Compound	Symmetry	Case	Method	Remark	Calculated direct band gap [eV]	experimental value
Sb2Te3	-	2D slab	PBEsol	-	0.853	-
In2Ga6Se5S3	#156	-1.5% (0001) biaxial strain	GLLB-SC	-	1.839	-
hafnium oxide (Hf8O13)	#148	+0.8% (10-10) biaxial strain	PBE0@PBE	-	2.061	-
CuSbTe2	#62	-	LDA+U	-	0.721	-
hexagonal MoSi2	-	-	AM05	doubtful: the gap is so narrow that the bands may be crossed or inverted	0.550	-
AlBAs2	I212121	-	HSE06@PBE	-	1.536	-
gamma-CuI	F-43m	-1.5% biaxial strain in the (111) plane	GW (G₀W₀@PBEsol)	-	2.167	unstrained CuI (sphalerite, F-43m): band gap = 2.95 eV (298 K, direct)
ordered AlSb0.75P0.25	#215	-	GLLB-SC	-	1.724	-